Computed values

tetragonal ZnPdTi2 (P4/mmm) by DFT (PBEsol) → volume 15.1 Å³/atom
rhombohedral Ni2CoTeO6 (R3), shear strain of +1.5% between the [11-20] and [0001] directions by DFT (PBE) → mean distance to the nearest neighbour 2.007 Å, shortest distance from Ni to its first shell of neighbours 2.029 Å, longest distance from Ni to its first shell of neighbours 2.145 Å
cubic Ge3N4 (trigermanium tetranitride) (I-43d) by DFT (PBE) → calculated smallest direct gap 1.385 eV
tetragonal InThTe (P4/nmm) by r2SCAN meta-GGA → density of states within about 0.2 eV of the Fermi level 0.546 states/eV per atom, shear modulus (Hill average) 35.98 GPa, Young's modulus (Hill average) 92.28 GPa, elastic constant C11 110.5 GPa, elastic constant C12 72.43 GPa, elastic constant C13 47.70 GPa
tetragonal Pb2FeSrS6 (I-42m) by SevenNet-l3i5 (machine-learned potential) → lowest optical phonon at the zone centre (negative if imaginary) -188.6 cm⁻¹
HfMoN2 (P-6m2), at 6 GPa by MACE-MPA-0 (machine-learned potential) → volume 10.8 Å³/atom
orthorhombic Hf2PbBaO6 (Pmm2) by DFT (PBEsol) (remark: without LO-TO splitting) → top optical phonon 741 cm-1
3R-copper indium oxide by r2SCAN meta-GGA → mean electron mass 0.50 m_e
orthorhombic In4N3As (Amm2), (010) plane strained biaxially by +2% by DFT (PBEsol) → density of states within about 0.2 eV of the Fermi level 0.124 states/eV per atom
monoclinic GaFeMnAs (P2_1), (010) plane strained biaxially by +1.5% by DFT (PBE) → density of states within about 0.2 eV of the Fermi level 0.629 states/eV per atom, spin polarisation near the Fermi level -57.90 %, largest spin moment on one atom 1.931 μB
trigonal PbTiS2Se2 (P3m1) by DFT-LDA (remark: doubtful: it includes the strain energy of another functional's geometry) → energy of formation -0.60 eV/atom
InBi2SbTe6, nanosheet by DFT (PBEsol) (remark: doubtful) → hole mass (harmonic mean over directions) 0.351 m_e